reactant-complex minimum on the gas-phase potential energy surface for the oxidative addition PtCl2(CO) + N2H4 → Pt(NH2)2Cl2(CO), multiplicity = 1
functional: ωB97X-D3(BJ)
relative entropy at 298 K and 1 bar (vs. separated reactants): -164.5 J/(mol K)
q_Hirshfeld (first reactant fragment): -0.28 e

pre-reaction complex of the gas-phase ligand exchange Rh(CH2CHCH2)(CO)2 + BH3 → RhH(CO)2 + BH2CH2CHCH2, multiplicity = 1
functional: ωB97X-D3(BJ)
relative entropy at 298 K and 1 bar (vs. separated reactants): -143.4 J/(mol K)
internuclear distance R(Rh–B) of the additional bond between the two reactant fragments: 2.41 Å
Mayer bond order for the additional inter-reactant Rh-B bond: 0.38
q_Hirshfeld (first reactant fragment): 0.32 e

reactant-complex minimum on the gas-phase potential energy surface for the oxidative addition MoBr4 + NH3 → MoH(NH2)Br4, spin triplet
functional: ωB97X-D3(BJ)
relative entropy at 298 K and 1 bar (vs. separated reactants): -140.8 J/(mol K)
q_Hirshfeld (first reactant fragment): -0.23 e
spin density summed over the first reactant's atoms: 1.97

entrance-channel complex of the gas-phase CH3C(O)OH + c-(NHSiH2NHSiH2) → CH3C(O)OSiH2NHSiH2NH2 reaction, singlet; second reactant: a molecular model of a silazane ring of two Si; surface modeled: silicon nitride
functional: ωB97X-D3(BJ)
remark: a structure keeps a stray imaginary mode
relative entropy at 298 K and 1 bar (vs. separated reactants): -154.8 J/(mol K)

the reactant complex of the gas-phase insertion TiCpCl3 + SiCl2 → Ti(SiCl3)CpCl2, singlet
functional: ωB97X-D3(BJ)
relative entropy at 298 K and 1 bar (vs. separated reactants): -177.6 J/(mol K)
q_Hirshfeld (first reactant fragment): 0.13 e

reactant complex of the gas-phase oxidative addition Ir(C2H4)Cp + H2O → IrH(C2H4)Cp(OH), multiplicity = 1
functional: ωB97X-D3(BJ)
relative entropy at 298 K and 1 bar (vs. separated reactants): -148.3 J/(mol K)
q_Hirshfeld (first reactant fragment): -0.21 e

the reactant complex of the gas-phase oxidative addition Co(CO)2(NO) + SiH2Cl2 → CoH(SiHCl2)(CO)2(NO), singlet
functional: ωB97X-D3(BJ)
remark: spin-contaminated
relative entropy at 298 K and 1 bar (vs. separated reactants): -160.0 J/(mol K)
internuclear distance R(Co–Cl) of the additional bond between the two reactant fragments: 2.47 Å
Mayer bond order for the additional inter-reactant Co-Cl bond: 0.31
q_Hirshfeld (first reactant fragment): -0.13 e
magnitude of the net spin population on the first reactant's atoms: 0.01

an intermediate of the gas-phase ligand exchange Ga(C2H5)3 + BH3 → GaH(C2H5)2 + BH2CH2CH3, singlet, with both the old and the new bonds
functional: ωB97X-D3(BJ)
relative entropy at 298 K and 1 bar (vs. separated reactants): -159.9 J/(mol K)
internuclear distance R(Ga–B) of the additional bond between the two reactant fragments: 2.24 Å
Mayer bond order for the additional inter-reactant Ga-B bond: 0.30
q_Hirshfeld (first reactant fragment): 0.27 e

complex between the products MoClF4 and HF of the gas-phase MoF5 + HCl protolysis, doublet spin state
functional: ωB97X-D3(BJ)
relative entropy at 298 K and 1 bar (vs. separated reactants): -132.8 J/(mol K)
q_Hirshfeld (first reactant fragment): 0.00 e
spin density summed over the first reactant's atoms: 0.93

reactant complex of the gas-phase oxidative addition Rh(MeCp) + HCl → RhH(MeCp)Cl, spin triplet
functional: ωB97X-D3(BJ)
relative entropy at 298 K and 1 bar (vs. separated reactants): -113.2 J/(mol K)
q_Hirshfeld (first reactant fragment): -0.16 e
spin density summed over the first reactant's atoms: 1.94

intermediate in the gas-phase formation of TiHBr3 and BH2Br from TiBr4 and BH3 via ligand exchange, singlet, both breaking and forming bonds present
functional: ωB97X-D3(BJ)
relative entropy at 298 K and 1 bar (vs. separated reactants): -138.5 J/(mol K)
internuclear distance R(Ti–B) of the additional bond between the two reactant fragments: 2.24 Å
Mayer bond order for the additional inter-reactant Ti-B bond: 0.46
internuclear distance R(Ti–H) of the additional bond between the two reactant fragments: 1.97 Å
Mayer bond order for the additional inter-reactant Ti-H bond: 0.26
q_Hirshfeld (first reactant fragment): 0.10 e

reactant-complex minimum on the gas-phase potential energy surface for the oxidative addition Pt(CH3)2 + NH3 → PtH(CH3)2(NH2), multiplicity = 1
functional: ωB97X-D3(BJ)
relative entropy at 298 K and 1 bar (vs. separated reactants): -135.3 J/(mol K)
q_Hirshfeld (first reactant fragment): -0.21 e

reactant complex of the gas-phase abstraction Pt(MeCp)(CH3)3 + OH → Pt(cyclo[C(CH2)CHCHCHCH])(CH3)3 + H2O, doublet spin state
functional: ωB97X-D3(BJ)
relative entropy at 298 K and 1 bar (vs. separated reactants): -132.8 J/(mol K)
q_Hirshfeld (first reactant fragment): 0.03 e
spin density summed over the first reactant's atoms: 0.04

an intermediate of the gas-phase reaction RuO4 + Si(NH2)3 → RuO3 + Si(O)(NH2)3, doublet, with both the old and the new bonds; second reactant: a molecular model of a K centre, which is a threefold Si with an unpaired electron; surface modeled: silicon nitride
functional: ωB97X-D3(BJ)
relative entropy at 298 K and 1 bar (vs. separated reactants): -133.9 J/(mol K)
q_Hirshfeld (first reactant fragment): -0.25 e
spin density summed over the first reactant's atoms: 0.98

the product complex of the gas-phase reaction Ru(C2H5)Cp(CO)2 + SiH(OSiH3)3 → RuHCp(CO)2 + Si(OSiH3)3(CH2CH3), singlet; second reactant: a molecular model of a hydride; surface modeled: silica
functional: ωB97X-D3(BJ)
relative entropy at 298 K and 1 bar (vs. separated reactants): -177.1 J/(mol K)
q_Hirshfeld (first reactant fragment): 0.08 e

the product complex of the gas-phase ligand exchange Rh(hfac)(CO)2 + AlH3 → RhH(CO)2 + AlH2(hfac), singlet; hfac: hexafluoroacetylacetonate
functional: ωB97X-D3(BJ)
relative entropy at 298 K and 1 bar (vs. separated reactants): -152.2 J/(mol K)
internuclear distance R(Rh–Al) of the additional bond between the two reactant fragments: 2.39 Å
Mayer bond order for the additional inter-reactant Rh-Al bond: 0.65
internuclear distance R(Rh–H) of the additional bond between the two reactant fragments: 1.64 Å
Mayer bond order for the additional inter-reactant Rh-H bond: 0.61
q_Hirshfeld (first reactant fragment): -0.01 e

product complex of the vapor-phase ligand redistribution MoCl5 + AlH3 → MoHCl4 + AlH2Cl, doublet spin state
functional: ωB97X-D3(BJ) (ωB97X-V for some structures)
relative entropy at 298 K and 1 bar (vs. separated reactants): -141.6 J/(mol K)

reactant complex of the gas-phase reaction Al(CH3CH(CH3)O)(CH3)2 + SiF(OSiH3)3 → Al(CH3)2F + Si(OSiH3)3(OCH(CH3)2), singlet; second reactant: a molecular model of a fluoride; surface modeled: silica
functional: ωB97X-D3(BJ)
relative entropy at 298 K and 1 bar (vs. separated reactants): -248.1 J/(mol K)
internuclear distance R(Al–O) of the additional bond between the two reactant fragments: 1.83 Å
Mayer bond order for the additional inter-reactant Al-O bond: 0.67
q_Hirshfeld (first reactant fragment): 0.15 e

reactant complex of the gas-phase reaction Al(CH3CH(CH3)O)(CH3)2 + Si(OH)(OSiH3)3 → Al(CH3)2(OH) + Si(OSiH3)3(OCH(CH3)2), singlet; second reactant: a molecular model of a lone silanol; surface modeled: silica
functional: ωB97X-D3(BJ)
relative entropy at 298 K and 1 bar (vs. separated reactants): -247.1 J/(mol K)
q_Hirshfeld (first reactant fragment): -0.17 e

intermediate of the gas-phase oxidative addition Rh(acac)(CO) + SiH2Cl2 → Rh(SiH2Cl)(acac)Cl(CO), singlet, with both the old and the new bonds; acac: acetylacetonate
functional: ωB97X-D3(BJ)
relative entropy at 298 K and 1 bar (vs. separated reactants): -171.6 J/(mol K)
q_Hirshfeld (first reactant fragment): 0.03 e

reactant complex of the gas-phase reaction Hf(N(CH3)2)4 + cyclo[NHSiH2NHSiH2] → Hf(NHSiH2NHSiH2N(CH3)2)(N(CH3)2)3, singlet; second reactant: a molecular model of a silazane ring of two Si; surface modeled: silicon nitride
functional: ωB97X-D3(BJ)
remark: a structure keeps a stray imaginary mode
relative entropy at 298 K and 1 bar (vs. separated reactants): -210.8 J/(mol K)

entrance-channel complex of the gas-phase AlF3 + SiH3 → AlF2 + SiH3F abstraction, doublet spin state
functional: ωB97X-D3(BJ)
relative entropy at 298 K and 1 bar (vs. separated reactants): -119.7 J/(mol K)
internuclear distance R(Al–Si) of the additional bond between the two reactant fragments: 2.78 Å
Mayer bond order for the additional inter-reactant Al-Si bond: 0.33
q_Hirshfeld (first reactant fragment): -0.25 e
spin density summed over the first reactant's atoms: 0.30

the product complex of the gas-phase reaction Hf(CH3)2Cp2 + SiH(OSiH3)3 → Hf(Si(OSiH3)3)(CH3)2Cp + CpH, singlet; second reactant: a molecular model of a hydride; surface modeled: silica
functional: ωB97X-D3(BJ)
relative entropy at 298 K and 1 bar (vs. separated reactants): -169.5 J/(mol K)
q_Hirshfeld (first reactant fragment): 0.26 e

an intermediate of the gas-phase reaction HCl + Si(NH2)4 → NH3 + SiCl(NH2)3, singlet, whose only reacting bonds are the old Si-N and the new H-N; second reactant: a molecular model of an amino group; surface modeled: silicon nitride
functional: ωB97X-D3(BJ)
relative entropy at 298 K and 1 bar (vs. separated reactants): -131.3 J/(mol K)
q_Hirshfeld (first reactant fragment): -0.41 e